Simulation summary

[HSE06 ΔSCF on r²SCAN+rVV10 geometries] amorphous HfO2 with 6.7 OH per nm², Cl atom (bonded to Zr) of intact adsorbed ZrCl4, coverage 0.84 per nm² (remark: not checked against measurements; one small patch, and a learned potential made the glass; a bond of the surface opens): core-level Cl 2p3/2 binding-energy shift (relative to Cl bonded to Zr in gaseous ZrCl4) = -3.05 eV
[r²SCAN ΔSCF on r²SCAN+rVV10 geometries] F–Si(100)(2×1) with one Si–F bond per dimer atom, Cl atom (bonded to Hf; one of 4 alike) of intact adsorbed HfCl4, θ = 0.85 nm⁻² (remark: not checked against measurements; at best metastable, as a reacted form is lower): core-level Cl 2p3/2 binding-energy shift (relative to Cl bonded to Hf in gaseous HfCl4) = -1.13 eV, initial-state part of the Cl 2p3/2 shift (relative to Cl bonded to Hf in gaseous HfCl4) = 0.00 eV, final-state (screening) part of the Cl 2p3/2 shift (relative to Cl bonded to Hf in gaseous HfCl4) = -1.13 eV
[HSE06 ΔSCF on r²SCAN+rVV10 geometries] α-cristobalite SiO2(101) with 4.9 single silanols per nm², Cl atom (in Cl5Si2; bonded to Si; one of 5 alike) of the adsorbed product of the step O-H* + Si2Cl6 → O-Si(SiCl3)Cl2* + HCl (SiCl3 = trichlorosilyl), coverage 0.61 per nm² (remark: not checked against measurements; the product may have lower forms): core-level Cl 2p3/2 binding-energy shift (relative to Cl bonded to Si in gaseous Si2Cl6) = -0.42 eV
[PBEsol ΔSCF on r²SCAN+rVV10 geometries] hydroxyl-terminated α-Al₂O₃(0001) at a bridging OH coverage of 15.3 nm⁻², Cl atom (bonded to Mo; one of 3 alike) of intact adsorbed MoOCl4, θ = 0.73 nm⁻² (remark: not checked against measurements; a bond of the surface opens; less sure, as electrons probably drifted into a level that the hole pulls down; a charge-transfer final state, so the main line may lie higher): core-level Cl 2p3/2 binding-energy shift (relative to Cl bonded to Mo in gaseous MoOCl4) = -3.16 eV